Computed values

When the (11-20) face of BaCaPt2Ga2 [P-3m1] (4.4-Å-thick slab) is calculated with r2SCAN+D3(BJ), the work function is 3.08 eV.
When Ba2CaLaTe4 [P2/m] is calculated with BEEF-vdW, the energy of formation is -1.71 eV/atom.
When Zr substituting for Hf in Ca2HfO4 [Pbam] (1 in 4) is calculated with DFT (r2SCAN) (remark: doubtful), the substitution energy is 0.21 eV.
We ran BEEF-vdW on a neutral B-on-Mn antisite in MoMn2B4 [Immm] (35-atom cell) and found that its density of states within about 0.4 eV of the Fermi level is 0.420 states/eV per atom, its spin polarisation near the Fermi level is -21.17 %, its net spin moment of the cell is 14.05 μB and its largest spin moment on one atom is 1.955 μB.